Simulation summary

With r2SCAN+rVV10 shifted to the HSE06 gap, we obtain for C10H8Cl2CuN2 (P-1) a n (λ = 589 nm, E at 30° to a) of 1.61, a refractive index at 589 nm for light polarized at 5° to b of 1.99 and an index of refraction at 589 nm for light polarized 51° from the c-axis of 2.13.